{"compound": "ordered Cd3BeSe2.5Te1.5", "space_group": "No. 156", "method": "PBEsol", "remark": "doubtful: the gap is so narrow that the bands may be crossed or inverted", "calculated bandgap [eV]": 0.1}
{"compound": "Nb4Rh4Sn3Sb", "space_group": "P-43m", "system": "-1% biaxial strain in the (111) plane", "method": "PBEsol", "frequency of the lowest Γ-point optical mode (negative values denote imaginary frequencies) [cm-1]": 77.04}
{"compound": "MgGa2SiN4", "space_group": "I-42m", "system": "at 3 GPa", "method": "PBEsol", "frequency of the lowest Γ-point optical mode (negative values denote imaginary frequencies) [cm-1]": 206.8, "ε_∞ (isotropic average)": 5.144, "long-wavelength refractive index n_∞ averaged over polarisation directions": 2.268, "birefringence (n_e − n_o)": 0.021}
{"compound": "ZrSi2O6", "space_group": "P-31m", "method": "PET-MAD-S 1.6 (machine-learned potential)", "frequency of the lowest Γ-point optical mode (negative values denote imaginary frequencies) [cm-1]": 206.8, "mean phonon thermal conductivity κ_ph at a temperature of 300 K [W/mK]": 19.16, "in-plane (⊥ c) lattice thermal conductivity at room temperature [W/mK]": 21.29, "lattice thermal conductivity parallel to c (300 K) [W/mK]": 14.92, "average κ_L at room temperature (isotopically pure) [W/mK]": 19.70}
{"compound": "SnCdSeTe", "space_group": "P63mc", "method": "RS-DDH", "calculated lowest direct bandgap [eV]": 0.867}
{"compound": "MgSnO3", "space_group": "P21/m", "method": "r²SCAN+rVV10", "mean atomic volume [Å3/atom]": 14}
{"compound": "LaAg3Al2 intermetallic", "space_group": "No. 65", "method": "LAK", "calculated bandgap [eV]": 0.0}
{"compound": "ordered Ba0.5Sr0.5Cd2ZnAg", "space_group": "No. 38", "method": "SOGGA", "E_form [eV atom⁻¹]": -0.2}
{"compound": "yttrium chromium fluoride (YCrF6)", "space_group": "No. 225", "system": "same cell size and shape as YTiF6", "method": "HSE06", "maximum local spin moment [Bohr magnetons]": 2.864}
{"compound": "SrPbTeO6", "space_group": "No. 149", "method": "r²SCAN+rVV10", "E_form [eV atom⁻¹]": -1.7}
{"compound": "gold cobalt phosphide (AuCoP)", "space_group": "No. 216", "method": "HSE12s", "mean atomic volume [Å3/atom]": 16}
{"compound": "VB3", "space_group": "R-3m", "method": "PET-MAD-S 1.6 (machine-learned potential)", "E_form [eV atom⁻¹]": -0.5}
{"compound": "ordered Ga0.25Al0.75N", "space_group": "No. 160", "system": "(0001)-plane biaxial strain: +1%", "method": "BEEF-vdW", "strain energy [meV atom⁻¹]": 3.016, "mean in-plane normal stress in the tension-positive convention [GPa]": 4.451}
{"compound": "La2Ru3Co intermetallic", "space_group": "No. 166", "method": "PBEsol", "remark": "without LO-TO splitting", "highest optical phonon frequency at Γ [cm-1]": 238}
{"compound": "In2AlP2As", "space_group": "I-4m2", "system": "+1.6% biaxial strain in the (001) plane, other dimensions held", "method": "M06-SX", "calculated lowest direct bandgap [eV]": 1.632}
{"compound": "strontium iridium platinum germanide (Sr2IrPtGe6)", "space_group": "No. 38", "method": "SG4", "calculated bandgap [eV]": 0.0}
{"compound": "HfSiS4", "space_group": "No. 141", "method": "LDA", "remark": "doubtful: it includes the strain energy of another functional's geometry", "E_form [eV atom⁻¹]": -1.1}
{"compound": "NaH3N3C3O3Cl", "space_group": "No. 160", "system": "-2.25% biaxial strain in (0001), no Poisson relaxation", "method": "r²SCAN+D4", "strain energy [meV atom⁻¹]": 3.399, "mean in-plane normal stress in the tension-positive convention [GPa]": -1.926}
{"compound": "yttrium nickel zinc silicide (Y2NiZnSi2)", "space_group": "No. 25", "system": "at p = 7.5 GPa", "method": "HSE06", "remark": "doubtful: the cell's symmetry or starting geometry may have kept it from a lower structure", "mean atomic volume [Å3/atom]": 18}
{"compound": "LiBiF6", "space_group": "P312", "method": "HSE06", "E_form [eV atom⁻¹]": -2.2}
{"compound": "ordered Rb2Se0.5Te0.5", "space_group": "No. 166", "system": "(11-20)-plane biaxial strain: -2.4%", "method": "r²SCAN", "frequency of the lowest Γ-point optical mode (negative values denote imaginary frequencies) [cm-1]": 32.92, "ε_∞ (isotropic average)": 3.181, "long-wavelength refractive index n_∞ averaged over polarisation directions": 1.784}
{"compound": "Zr3Se2SH3Cl3", "space_group": "No. 8", "method": "r²SCAN+D3(BJ)", "calculated density [g cm⁻³]": 4.493, "mean distance to the closest neighbouring atom [angstrom]": 2.341, "a [angstrom]": 6.108, "b lattice parameter [angstrom]": 10.58, "lattice parameter c [angstrom]": 6.861, "conventional-cell β [deg]": 107.2}
{"compound": "zirconium rhodium antimonide (ZrRhSb)", "space_group": "No. 216", "method": "r²SCAN", "calculated density [g cm⁻³]": 8.396, "mean distance to the closest neighbouring atom [angstrom]": 2.727, "a [angstrom]": 6.299, "⟨d_NN⟩ (Zr site, 4-fold coordination) [angstrom]": 2.727, "measured": "a = 6.261 Å (MgAgAs type (half-Heusler))"}
{"compound": "ordered Cd0.6Hg0.4Se", "space_group": "No. 119", "system": "uniaxially strained by +2% along [100]", "method": "r²SCAN+SOC", "strain energy [meV atom⁻¹]": 1.497, "uniaxial tensile stress (negative in compression) [GPa]": 0.830}
{"compound": "Ca2CN2I2", "space_group": "C2/m", "method": "PBEsol", "calculated bandgap [eV]": 3.7}
{"compound": "TiTe2", "space_group": "P63mc", "system": "+4.5% biaxial strain in the (0001) plane, other dimensions held", "method": "v2-sregTM", "near-Fermi-level density of states (DOS, window half-width ≈ 0.2 eV) [states/eV per atom]": 0.518}
{"compound": "Ni2CuIn intermetallic", "space_group": "No. 123", "method": "vdW-DF3-opt2", "mean atomic volume [Å3/atom]": 13}
{"compound": "beryllium sulfide (BeS)", "space_group": "No. 164", "method": "r²SCAN+D3(BJ)", "total energy per atom referenced to the wurtzite (B4) structure [meV atom⁻¹]": 128.7}
{"compound": "tantalum silicide (Ta5Si)", "space_group": "No. 166", "method": "OFR2", "mean atomic volume [Å3/atom]": 17}
{"compound": "Ba2Au2CoO2Se2", "space_group": "No. 139", "method": "rVV10", "calculated bandgap [eV]": 0.0}
{"compound": "vanadium tantalum nitride (V3TaN)", "space_group": "No. 221", "method": "r²SCAN", "mean atomic volume [Å3/atom]": 13}
{"compound": "ordered In0.2Ga0.8P0.4Sb0.6", "space_group": "No. 160", "system": "at p = 2 GPa", "method": "r²SCAN", "a [angstrom]": 4.169, "lattice parameter c [angstrom]": 51.10, "calculated density [g cm⁻³]": 5.317, "mean distance to the closest neighbouring atom [angstrom]": 2.474, "minimum distance from In to its nearest neighbors [angstrom]": 2.547, "longest In–X distance (X = first-shell neighbor) [angstrom]": 2.802}